Calculated properties

HSEsol predicts that the (100) surface of ScCoNiGe2 [I-4m2] (3.8 Å film) (remark: doubtful) has a magnetic moment per atom of 0.40 Bohr magnetons per atom.

PBEsol predicts that a neutral C-on-N antisite (site 1 of 2) in Zr8Al2C3N3 [P-3m1] (48-atom cell) has a mean density of states in a window of roughly ±0.4 eV centred on EF of 0.277 states/eV per atom.

r2SCAN+D3(BJ)-ATM predicts that a neutral molybdenum antisite on the vanadium site in Ti2VMo5 [I4/mmm] (supercell of 32 atoms) has a mean density of states in a window of roughly ±0.4 eV centred on EF of 0.946 states/eV per atom.

optB88-vdW gives Ge substituting for Ga in TaRuRhGa [I-4m2] (1 in 8) (remark: doubtful: it includes the strain energy of another functional's geometry) a ΔE_sub of 0.77 eV.

PBEsol gives a (111)-oriented Fe3Ge surface [Pm-3m] (d_slab = 6.2 Å) a maximum spin magnetic moment on a single atom of 2.223 Bohr magnetons.

r2SCAN+rVV10 gives manganese substituting for niobium in NbW3 [P42/mmc] (1 of 8 replaced) a ΔE_sub of 0.72 eV.

r²SCAN predicts that the (110) surface of TaNiAl2 [P4/mmm] (4.0 Å film) (remark: doubtful) has a work function φ of 4.38 eV.

r2SCAN+rVV10 gives the (101) surface of BaCaPb [P4/nmm] (13.3 Å film) a surface energy per unit area of 0.94 J m⁻².